Simulation summary

monoclinic HfO2(-111) fluorinated to 18.3 F atoms/nm², surface Hf atom (bonded to 4 F and 4 O; 2.2 Å below the adsorbate-free surface's top heavy atom) beside intact adsorbed WF6, coverage 0.76 per nm²
functional: r2SCAN ΔSCF on r2SCAN+rVV10 geometries
remark: its lab check passed, but had no case like this; the surface is metastable, as it has a lower form; its calibration, in a metal, may not carry over; a bond of the surface opens; less sure for a transition metal in a compound
core-level Hf 4f7/2 binding energy (from the vacuum level of the adsorbate-free surface, calibrated to one measured line): 24.84 eV

hydroxylated α-cristobalite SiO2(101) (single silanols, 4.9 OH/nm²), Hf atom (in C6H16HfN2O; bonded to O and 2 N, and to 2 O of the surface) of the adsorbed product of the step O-Hf(NEtMe)3* + O → O-HfO(NEtMe)2* + NEtMe (earlier: Hf(NEtMe)4 binds at O-H and loses NEtMe as HNEtMe), coverage 0.61 per nm²
functional: PBEsol ΔSCF on r2SCAN+rVV10 geometries
remark: its lab check passed, but had no case like this; its calibration, in a metal, may not carry over; the product may have lower forms; less sure for a transition metal in a compound
core-level Hf 4f7/2 binding energy (from the vacuum level of the adsorbate-free surface, calibrated to one measured line): 21.17 eV

non-crystalline InGaZnO4 carrying 6.9 OH per nm² of surface, Hf atom (bonded to 4 N, and to O of the surface) of intact adsorbed Hf(NEtMe)4, coverage 0.43 per nm²
functional: PBEsol ΔSCF on r2SCAN+rVV10 geometries
remark: its lab check passed, but had no case like this; one small patch, and a learned potential made the glass; the surface is metastable, as it has a lower form; its calibration, in a metal, may not carry over; at best metastable, as a reacted form is lower; less sure for a transition metal in a compound
core-level Hf 4f7/2 binding energy (from the vacuum level of the adsorbate-free surface, calibrated to one measured line): 19.85 eV

uncovered (111) face of In2O3 in its bixbyite form, Hf atom (in Cl3Hf; bonded to 3 Cl, and to 3 O of the surface) of reacted HfCl4 (split into Cl3Hf (on In and O) and Cl (on In)), coverage 0.56 per nm²
functional: PBEsol ΔSCF on r2SCAN+rVV10 geometries
remark: its lab check passed, but had no case like this; its calibration, in a metal, may not carry over; other products may be lower; less sure for a transition metal in a compound
core-level Hf 4f7/2 binding energy (from the vacuum level of the adsorbate-free surface, calibrated to one measured line): 21.78 eV

β-Si3N4(0001) with 6.0 NH2 and 6.0 NH per nm², Hf atom (in a molecule with no bond to the surface; bonded to O and 11 C) of intact adsorbed Hf(MeCp)2Me(OMe), coverage 0.67 per nm²
functional: r2SCAN ΔSCF on r2SCAN+rVV10 geometries
remark: its lab check passed, but had no case like this; its calibration, in a metal, may not carry over; less sure for a transition metal in a compound
core-level Hf 4f7/2 binding energy (from the vacuum level of the adsorbate-free surface, calibrated to one measured line): 19.88 eV

F/Si(100)-(2×1) (1 ML, one F per dimer atom), Hf atom (bonded to 3 N and 5 C, and to F of the surface) of intact adsorbed HfCp(NMe2)3, coverage 0.85 per nm²
functional: HSE06 ΔSCF on r2SCAN+rVV10 geometries
remark: its lab check passed, but had no case like this; partly dissociated, with a bond stretched by over 18%; its calibration, in a metal, may not carry over; at best metastable, as a reacted form is lower; less sure for a transition metal in a compound
core-level Hf 4f7/2 binding energy (from the vacuum level of the adsorbate-free surface, calibrated to one measured line): 21.90 eV